At the DFT (PBEsol) level, the (010) face of orthorhombic Ag₂AsS₃ (Imm2) (17.1 Å film) shows a density of states within about 0.2 eV of the Fermi level of 0.368 states/eV per atom.
According to r2SCAN+SOC, the (010) surface of SnGe3 (Imm2) (13.7 Å film, hydrogen-capped) has a density of states within about 0.2 eV of the Fermi level of 0.017 states/eV per atom.
According to DFT (PBEsol), the (110) face of cubic Nb₂VW (Fm3̄m) (9.0 Å film) has a density of states within about 0.2 eV of the Fermi level of 1.160 states/eV per atom.
At the SCAN+rVV10 level, Au2SnSb (R-3m) shows a density of states within about 0.2 eV of the Fermi level of 0.456 states/eV per atom and a mean Fermi velocity of 10.48 10⁵ m/s.
According to DFT (r2SCAN), the (101) face of tetragonal Zr₄NiBi₂ (I4/mcm) (9.2 Å film) has a density of states within about 0.2 eV of the Fermi level of 0.910 states/eV per atom.
According to MS1, the (110) face of cubic Mg₂RhAu (Fm3̄m) (6.7 Å film) has a density of states within about 0.2 eV of the Fermi level of 0.438 states/eV per atom.
At the MS-PBEl level, the (010) face of orthorhombic NbV₂W₃Mo₆ (Cmmm) (9.4 Å film) shows a density of states within about 0.2 eV of the Fermi level of 0.908 states/eV per atom.
According to r2SCAN+D3(BJ)-ATM, the (110) face of orthorhombic Zr₃GaN (Cmcm) (6.4 Å film) has a density of states within about 0.2 eV of the Fermi level of 0.952 states/eV per atom.
According to r2SCAN+SOC, the (100) surface of PdCu3 (I4/mmm) (5.5 Å film) has a density of states within about 0.2 eV of the Fermi level of 0.274 states/eV per atom.
At the DFT (r2SCAN) level, the (110) surface of HfRhNiSn (F-43m) (6.7 Å film) shows a density of states within about 0.2 eV of the Fermi level of 0.615 states/eV per atom.
According to hybrid DFT (HSE06), the (0001) surface of Pt3Ag2 (R-3m) (11.7 Å film) has a density of states within about 0.2 eV of the Fermi level of 0.324 states/eV per atom.
At the DFT (r2SCAN) level, the (100) face of orthorhombic TiCo₂Al (Imm2) (4.6 Å film) (remark: doubtful) shows a density of states within about 0.2 eV of the Fermi level of 0.675 states/eV per atom, a spin polarisation near the Fermi level of -46.55 % and a largest spin moment on one atom of 1.357 μB.
At the DFT (PBEsol) level, a thin (100)-oriented layer of Pt₄Ni₄Ga (about 8 Å thick (on the ordered crystal's own axes), with Fe for the outermost Ni) shows a density of states within about 0.2 eV of the Fermi level of 1.024 states/eV per atom, a spin polarisation near the Fermi level of -42.32 % and a largest spin moment on one atom of 2.917 μB.
According to DFT-LDA, a sheet of NbWSnS6 (Cm) (2 layers) has a density of states within about 0.2 eV of the Fermi level of 0.392 states/eV per atom.
According to DFT (r2SCAN), the (110) face of monoclinic Ca₃Zn₂Si₄ (C2/m) (7.7 Å film) has a density of states within about 0.2 eV of the Fermi level of 0.275 states/eV per atom.
According to hybrid DFT (HSE06), the (100) face of monoclinic NiPS (P2₁/c) (11.0 Å film) has a density of states within about 0.2 eV of the Fermi level of 0.503 states/eV per atom.